Computed values

formula & case & theory & remark & initial-state Zn 1s binding-energy shift (relative to its element's mean in the defect-free film) [eV] & initial-state Zn 1s binding-energy shift (relative to the same atom without the defect) [eV] \\
\hline
amorphous gallium zinc oxide with an atomic Ga:Zn ratio of 1:5 & Zn atom (neighbours O at 2.00, 2.01, 2.02 and 2.16 Å; H at 1.77 Å; nearest metal Zn at 2.92 Å; 1.77 Å from the defect) at interstitial H (charge -1; as H on metal; nearest metals Zn at 1.8 Å, Zn at 1.8 Å, Zn at 2.6 Å, Zn at 2.8 Å and Zn at 2.8 Å) & DFT (r2SCAN) & not checked against measurements; a learned potential made the glass; usually not the lowest form at this charge; without the cell's charged background, about 0.2 eV higher per unit of positive charge; with the core hole its sign may differ & -0.16 & -0.05 \\